[DFT (r2SCAN)] CuAu-I Ga0.5Al0.5As, phosphorus dopant on a gallium site, an ordered alloy: QTAIM charge of the P atom with the defect in the +2 charge state = -0.10 e, QTAIM charge of the P atom with the defect in the +1 charge state = -0.01 e, QTAIM charge of the P atom with the defect in the 0 charge state = -0.20 e, QTAIM charge of the P atom with the defect in the -1 charge state = -0.22 e
[DFT (r2SCAN)] ZB GaAs, phosphorus dopant on a gallium site: QTAIM charge of the P atom with the defect in the +2 charge state = -0.10 e, QTAIM charge of the P atom with the defect in the +1 charge state = -0.05 e, QTAIM charge of the P atom with the defect in the 0 charge state = 0.00 e
[DFT (r2SCAN)] B-Ta2O5, phosphorus dopant on a tantalum site: QTAIM charge of the P atom with the defect in the 0 charge state = 3.90 e, QTAIM charge of the P atom with the defect in the -2 charge state = 2.44 e
[DFT (r2SCAN)] rutile MgF2 in P4_2/mnm, tetragonal, phosphorus dopant on a fluorine site: QTAIM charge of the P atom with the defect in the +4 charge state = 2.43 e, QTAIM charge of the P atom with the defect in the +3 charge state = 1.63 e, QTAIM charge of the P atom with the defect in the +2 charge state = 0.84 e, QTAIM charge of the P atom with the defect in the +1 charge state = 0.02 e, QTAIM charge of the P atom with the defect in the 0 charge state = -0.74 e, QTAIM charge of the P atom with the defect in the -1 charge state = -1.45 e
[r2SCAN+rVV10] monoclinic As2Te3, phosphorus dopant on an arsenic site, on the 4i site with 3 Te neighbours at a mean 2.67 Å: QTAIM charge of the P atom with the defect in the 0 charge state = -0.16 e
[DFT (r2SCAN)] wurtzite GaN, phosphorus in an interstitial position (remark: the guest may have taken a host atom's site): QTAIM charge of the P atom with the defect in the +5 charge state = 3.47 e
[DFT (r2SCAN)] MgO in Fm-3m, cubic, phosphorus dopant on an oxygen site: QTAIM charge of the P atom with the defect in the +5 charge state = 2.18 e, QTAIM charge of the P atom with the defect in the +3 charge state = 0.59 e, QTAIM charge of the P atom with the defect in the +1 charge state = -1.18 e, QTAIM charge of the P atom with the defect in the 0 charge state = -1.73 e, QTAIM charge of the P atom with the defect in the -1 charge state = -2.34 e
[r2SCAN+rVV10] romarchite (SnO), phosphorus dopant on a tin site: QTAIM charge of the P atom with the defect in the +1 charge state = 2.30 e